Simulation summary

crystal & system & theory & remark & binding energy of the W 4f7/2 photoemission line (zero at the Fermi level, calibrated using one measured line) [eV] & W 4f7/2 core-level shift with respect to the substrate line [eV] & W 4f7/2 CLS in the initial-state approximation, relative to the substrate peak [eV] & final-state relaxation term in BE(W 4f7/2) − BE(substrate W 4f7/2) [eV] \\
\hline
uncovered (110) face of tungsten & surface W atom (bonded to 10 W, and to S of the adsorbate; level with the adsorbate-free surface's top heavy atom; one of 3 alike) beside reacted SF4 (split into S (on W) and 4 × F (on W)), surface concentration Γ = 0.88 nm⁻² & r²SCAN ΔSCF on r²SCAN+rVV10 geometries & its lab check passed, but had no case like this; other products may be lower & 31.29 & -0.10 & 0.04 & -0.14 \\